Calculated properties

## SnTe2 (P63mc), point defect Bi(Sn), substitution level 1/8
rVV10 results
DOS within ~0.4 eV of E_F: 0.692 states/eV per atom

## Sc4C3 (I-43d), point defect As(C), substitution level 1/12
PBEsol results
ΔE_sub: -0.11 eV

## merenskyite (PdTe2), point defect Ga(Pd), substitution level 1/9
AM05 results
DOS within ~0.4 eV of E_F: 0.485 states/eV per atom

## (110)-oriented Ir4PtAl5 surface (P4/mmm), thickness t = 4.1 Å
HSE06 results
calculated band gap E_g: 0.00 eV

## Ru2CoCu2Al5 (P4mm), neutral point defect Al(Ru) (next to 8 Al, 1 Co and 5 Ru), pure-element reservoirs, 40-atom supercell
mBEEF results
remark: doubtful: it includes the strain energy of another functional's geometry
energy of formation: 0.57 eV

## RhPt2Ga2 (P-3m1)
PBEsol results
DOS within ~0.2 eV of E_F: 0.218 states/eV per atom
G_VRH: 66.89 GPa
Young's modulus E in the Hill approximation: 179.7 GPa
elastic stiffness constant C11: 285.5 GPa
elastic stiffness constant C12: 145.8 GPa
elastic stiffness constant C13: 141.0 GPa

## Ca2NiC2 (P-3m1), neutral C vacancy, 30-atom cell, from the pure elements
PBEsol results
remark: doubtful
energy of formation: 1.66 eV

## MnSbS2Cl (Pnma)
MACE-MPA-0 (machine-learned potential) results
remark: not the ground state
volume: 24.6 Å³/atom

## MgAuP (P3m1)
MACE-MPA-0 (machine-learned potential) results
G_VRH: 16.52 GPa
Young's modulus E in the Hill approximation: 46.00 GPa
elastic stiffness constant C11: 106.2 GPa
elastic stiffness constant C12: 72.84 GPa
elastic stiffness constant C13: 41.36 GPa
elastic stiffness constant C33: 120.7 GPa

## Zn2Si2PAs3 (C2), S substituting for P, 1 in 4
HSE06 results
remark: doubtful: the k-mesh, or the interpolation on it, may be too coarse
calculated widest DOS gap near the Fermi level E_F: 1.454 eV

## Li3Tl (Fm-3m), point defect Cd(Tl), substitution level 1/8
r²SCAN+SOC results
remark: doubtful: it includes the strain energy of another functional's geometry
ΔE_sub: 0.40 eV

## Ni6AgS8 (R-3), point defect Br(S) (next to 1 Ag and 3 Ni), substitution level 1/16
SOGGA results
remark: doubtful: it includes the strain energy of another functional's geometry
ΔE_sub: 0.26 eV

## V3Al (P4/mmm)
SOGGA results
remark: doubtful: it includes the strain energy of another functional's geometry
E_form: -0.15 eV atom⁻¹

## Nb5VW4 (P4/mmm), (101) surface, 9.4 Å film
HSE06 results
work function Φ: 3.81 eV

## Nb2Pt3S8Se2 (P-3m1)
r²SCAN+D3(BJ) results
cell length a: 3.510 angstrom
unit-cell edge length c: 27.83 angstrom

## PbCd2Te3 (P1), neutral point defect Pb(Cd) (site 1 of 4), 36-atom simulation cell
PBEsol0 results
calculated widest DOS gap near the Fermi level E_F: 1.683 eV
calculated occupied-unoccupied gap: 1.683 eV

## (10-11)-oriented Mg6Pt2Ag surface (P-3m1), thickness t = 7.2 Å
PBEsol results
surface energy σ: 0.93 J/m²

## chalcopyrite CuGaSe2, point defect Ta(Ga), substitution level 1/10
PBEsol results
calculated occupied-unoccupied gap: 0.000 eV

## Sc2PtPd, (110) film, about 9 Å thick, with Ru for the outermost Pd
LDA results
work function Φ: 4.16 eV

## (010)-oriented In2AlP3 surface (Cm), thickness t = 18.3 Å
PBEsol+D3(BJ) results
ionization energy: 5.33 eV

## (110)-oriented TaPt surface (P4/nmm), thickness t = 7.1 Å
r2SCAN results
work function Φ: 4.69 eV

## MAX-phase Ti2GaN, point defect Mo(Ti), substitution level 1/16
OFR2 results
remark: doubtful: it includes the strain energy of another functional's geometry
ΔE_sub: 1.85 eV

## LaPdIn2, (001) film, about 11 Å thick, with Cd for the outermost In
r2SCAN results
remark: doubtful
DOS within ~0.2 eV of E_F: 0.651 states/eV per atom

## MnFe6Ga (P-6m2), neutral Fe vacancy (site 2 of 2), 24-atom cell
MGGAC results
DOS within ~0.4 eV of E_F: 0.664 states/eV per atom
spin polarisation in the vicinity of the Fermi level: -51.15 %
net spin magnetization integrated over the cell: 58.34 μB
largest atomic spin magnetic moment: 3.923 μB

## Cd3Zn4Te7 (R3m), Ag substituting for Cd (site 2 of 3), 1 in 9
PBEsol results
remark: doubtful
net spin magnetization integrated over the cell: 0.436 μB
largest atomic spin magnetic moment: 0.040 μB

## Ti11Sb5 (C2), neutral point defect Ti(Sb) (site 2 of 2), supercell size: 32 atoms, chemical potential limit: Sb-rich
PBEsol results
energy of formation: 2.64 eV

## La4CoBiSb (Amm2)
SevenNet-0 (machine-learned potential) results
bulk elastic modulus: 51 GPa

## PtAgCu2 (R-3m)
EAM (force field) results
lowest zone-center optical phonon frequency (negative if imaginary): 31.18 1/cm

## CdZn2SeTe2 (I-4m2), neutral Se vacancy, 30-atom cell
r2SCAN results
average displacement of first-nearest-neighbor atoms away from the defect site: 0.106 angstrom
displacement d_max of the most displaced host atom: 0.802 angstrom

## (100)-oriented CoNiInSb surface (P21), thickness t = 14.6 Å
HSE12s results
work function Φ: 4.59 eV

## HgZnS2, (100) slab, thickness t ≈ 10 Å (ordered-cell indices), Te substitution at the outermost S sites
HISS+SOC results
ionization energy: 6.19 eV

## LaIrSiP (P4/nmm)
HSE06 results
DOS within ~0.4 eV of E_F: 0.268 states/eV per atom